{"formula": "bare amorphous InGaZnO4", "case": "reaction Hf(NMe2)3* → Hf(NMe2)2* + NMe2* (further dissociation; following Hf(NMe2)4 → Hf(NMe2)3* + NMe2*; the grafted Hf is bonded to two O of the surface), surface cell area 1.16 nm²", "xc": "rev-vdW-DF2//r2SCAN+rVV10", "remark": "not checked against measurements; one patch of a glass that a learned potential made; other bonds change too; the initial surface has a lower form", "reaction energy [eV]": 0.11}
{"formula": "free-standing (10-11) film of 8 cation layers cut from hexagonal (P-3m1) La2O3", "case": "orientation given in the axes of a 3.9 × 3.9 × 6.1 Å cell, both faces clean", "xc": "LDA on r2SCAN+rVV10 geometries", "remark": "not checked against measurements", "surface energy (mean of both faces) [J/m2]": 1.32, "energy relative to the bulk hexagonal (P-3m1) phase [meV per cation]": 281.5, "magnitude of the difference between its faces' vacuum levels [eV]": 0.01}
{"formula": "amorphous Ga-Zn-O with Ga:Zn = 5:1", "case": "O atom (bonded to 2 Ga and 1 Zn; 3.90 Å from the defect) at an O vacancy (charge +2; the missing O was bonded to 3 Ga and 1 Zn; nearest metals Ga at 2.1 Å, Ga at 2.3 Å, Ga at 2.8 Å, Zn at 2.9 Å and Ga at 3.1 Å)", "xc": "r²SCAN", "remark": "not checked against measurements; a learned potential made the glass; includes a lasting rearrangement of the glass; without the cell's charged background, about 0.2 eV higher per unit of positive charge; with the core hole its sign may differ", "initial-state O 1s binding-energy shift (relative to its element's mean in the defect-free film) [eV]": 0.47, "initial-state O 1s binding-energy shift (relative to the same atom without the defect) [eV]": -0.10}
{"formula": "atomic H adsorbed on bare β-Mo2N(001)", "case": "coverage 0.69 per nm²", "xc": "r2SCAN+rVV10", "remark": "this method missed its lab check; the surface is metastable, as it has a lower form", "adsorption energy (negative if bound) [eV]": -2.82, "adsorption energy (against half a free H2 molecule) [eV]": -0.49}
{"formula": "adsorbed SiFI on the Si-terminated (011) surface of MnP-type RhSi (axis convention b < a < c)", "xc": "rev-vdW-DF2", "remark": "this method missed its lab check", "formation energy (against HF(g), SiH4(g), HI(g) and H2(g)) [eV]": -3.35}
{"formula": "otherwise H-covered Si(001)-2×1, strained by +3.0% in its plane", "case": "reaction Cl* + H* → HCl(g) (recombinative desorption) at neighbouring atoms of two dimers in one row (Si-Cl and Si-H), 2.51 nm² cell", "xc": "transition-state theory on HSE06-D3(BJ)//r2SCAN+rVV10", "remark": "r2SCAN+rVV10 missed its lab check on barriers; the products lie above the transition state", "log10 of the rate constant of crossing the barrier in s⁻¹ (400 °C)": -7.8, "log10 of the rate constant of crossing the barrier in s⁻¹ (600 °C)": -2.8, "log10 of the rate constant of crossing the barrier in s⁻¹ (800 °C)": 0.3, "log10 of the rate constant of crossing the barrier in s⁻¹ (1000 °C)": 2.5}
{"formula": "MeSO3H adsorbed on amorphous SiO2 with 2.1 OSiMe3 and 2.1 OH per nm²", "case": "molecular adsorption, coverage 0.69 nm⁻²", "xc": "r2SCAN+rVV10", "remark": "distant slab atoms move, so it may depend on the cell's size; one small patch, and a learned potential made the glass; the surface is metastable, as it has a lower form", "deformation energy of the surface [eV]": 0.21, "deformation energy of the adsorbate [eV]": 0.06, "interaction energy of the deformed adsorbate and surface [eV]": -1.24, "nonlocal dispersion term of the adsorption energy [eV]": -0.32}
{"formula": "gaseous InHI", "case": "name: hydridoiodoindium", "xc": "r2SCAN-D4//ωB97X-D3(BJ)", "remark": "not checked against measurements; probably a little low, as the bonds to iodine come out too short", "vertical electron affinity [eV]": 1.61, "anion vertical detachment energy [eV]": 2.41}
{"formula": "hydroxylated alpha-phase Al2O3 (0001) with 15.3 × 10¹⁴ bridging OH groups per cm²", "case": "C atom (in C3H8AlO2; bonded to H, O and 2 C) of the adsorbed product of the step O-AlMe(OiPr)* + H2O → O-Al(OH)(OiPr)* + CH4 (earlier: AlMe2(OiPr) monomer binds at O-H and loses Me as CH4), surface coverage 0.73 nm⁻²", "xc": "r2SCAN ΔSCF on r2SCAN+rVV10 geometries", "remark": "its lab check passed, but had no case like this; the product may have lower forms", "core-level C 1s binding energy (from the vacuum level of the adsorbate-free surface, calibrated to one measured line) [eV]": 290.52}
{"formula": "aluminum (Al)", "sg": "Fm-3m", "case": "(111) ISF, 3% compressive strain normal to the plane, including the work done against the constant normal stress", "xc": "PBEsol on r2SCAN geometries", "remark": "not checked against measurements", "fault energy [mJ/m²]": 155}
{"formula": "Al-doped anatase TiO2 with 2 Al on the Ti sublattice and 2 Li at interstitial sites per 8 f.u.", "case": "lowest-energy config. found, stress = 0, SG P-4m2", "xc": "HSE06 on r2SCAN+rVV10 geometries", "remark": "not checked against measurements", "calculated band gap [eV]": 3.47}
{"formula": "I_Al in RuAl(100) (Al termination, depth 2.8 Å)", "xc": "BEEF-vdW on rescaled rev-vdW-DF2 geometries", "remark": "the same calculation in rev-vdW-DF2 missed its lab check on pure metals", "substitution energy (I taken from gaseous HI minus ½ H2, Al returned to solid Al) [eV]": 3.84, "segregation energy (from the like site 5.8 Å deep, negative if this site is favored) [eV]": 0.49}